Simulation summary

IrO(CH2CHCHCH2)* → Ir(CH2CHCHCH2)* + O* on Ir(211) | r2SCAN+rVV10//rev-vdW-DF2 (remark: the same calculation in rev-vdW-DF2 missed its lab check) | activation energy (Ea) relative to the adsorbed reactant state 0.60 eV
CH3OH* → CH3O* + H* on Ru(0001) with 1.3 hfac ligands per nm² preadsorbed, 1.59 nm² cell, hfac: hexafluoroacetylacetonate | rev-vdW-DF2 (remark: this method missed its lab check on clean surfaces' barriers; the barrier may be too high, as the path starts above the reactants' lowest state) | activation energy (Ea) relative to the adsorbed reactant state 1.16 eV | transition-state energy relative to the separately adsorbed products 1.62 eV
AlH2(acac)* → AlH(acac)* + H* on the Mo(110) surface, acac: acetylacetonate | optB88-vdW//rev-vdW-DF2 (remark: the same calculation in rev-vdW-DF2 missed its lab check) | activation energy (Ea) relative to the adsorbed reactant state 0.09 eV | transition-state energy relative to the gas-phase reactant -3.30 eV
SiH4* → SiH3* + H* on Rh(111) with 2.5 Me-amd per nm², 1.57 nm² cell, Me-amd: N,N'-dimethylacetamidinate | r2SCAN+rVV10//rev-vdW-DF2 (remark: the same calculation in rev-vdW-DF2 missed its lab check on clean surfaces' barriers; it may split as it lands; the path may rise further; only an estimate, as no saddle converged; the slab's lower magnetic state isn't used) | activation energy (Ea) relative to the adsorbed reactant state 0.06 eV
reaction Ni(dmap)2* → Ni(CH3N(CH3)CH2C(CH3)O)(dmap)* + H* on Al/Ni-terminated NiAl(110) precovered with 1.2 dmap per nm², 1.64 nm² cell, dmap: 1-dimethylamino-2-propoxide | r2SCAN+rVV10//rev-vdW-DF2 (remark: the same calculation in rev-vdW-DF2 missed its lab check on clean surfaces' barriers; the layer has a lower arrangement that the search missed; the search may have missed a lower arrangement of the layer) | activation energy (Ea) relative to the adsorbed reactant state 1.34 eV